DFT results

| formula | system | method | remark | infrared intensity I<sub>⊥</sub> (per cell, field perpendicular to the surface plane) [km/mol] |
|---|---|---|---|---|
| (001) face of silicon (2×1 structure, rest of the surface covered with H) | band of the bend of SiH bonded to two Si (mixed with the bend of H bonded to two Si; the lower in wavenumber of 2 such; one mode per cell) at the reacting site after the step Cl* + H* → HCl(g) (with both atoms from the first of two neighbouring top atoms that aren't dimerised (SiH-Cl and SiH-H); each site atom also has an outer H), 2.4 nm² surface cell | rev-vdW-DF2 | not checked against measurements; the product may have lower forms | 0.0 |
| α-cristobalite SiO<sub>2</sub>(101) surface with 4.9 single silanol groups per nm² | band of the bend of OH bonded to Si (mixed with the Si-O stretch of OH bonded to Si; 6 modes per cell) at the reacting site after the step O-H* + MoOCl4 → O-MoOCl3* + HCl, 1.6 nm² surface cell | r²SCAN+rVV10 | not checked against measurements; the product may have lower forms | 170 |
| hydroxylated α-Al2O3(0001), with 15.3 bridging OH per nm² | band of the C-C stretch of CH bonded to two C (mixed with the antisymmetric deformation of CH3 bonded to C; the lower in wavenumber of 2 such; one mode per cell) at the reacting site after the step O-H* + Hf(MeCp)2Me(OMe) → O-Hf(MeCp)2(OMe)* + CH4, 1.4 nm² cell | r²SCAN+rVV10 | not checked against measurements; the product may have lower forms | 0.0 |
| AlN(10-10) slab with a single H adsorbed on every top-layer N and a single NH<sub>2</sub> on every top-layer Al | band of the twist of NH2 bonded to Al and Hf (mixed with the bend of NH bonded to three Al; wag of NH2 bonded to Al and Hf; one mode per cell) at the reacting site after the step N-H* + HfCl4 → N-HfCl3* + HCl, 0.9 nm² surface cell | rev-vdW-DF2 | not checked against measurements; the product may have lower forms | 25 |